| formula | symmetry | theory | imaginary part of the interband dielectric function at 0.5 eV | imaginary part of the interband dielectric function at 0.75 eV | imaginary part of the interband dielectric function at 1 eV | imaginary part of the interband dielectric function at 1.25 eV | imaginary part of the interband dielectric function at 1.5 eV | imaginary part of the interband dielectric function at 2 eV |
|---|---|---|---|---|---|---|---|---|
| Ir1 La2 Pt3 Sb4 | P-4m2 | r²SCAN | 65 | 47 | 24 | 18 | 18 | 15 |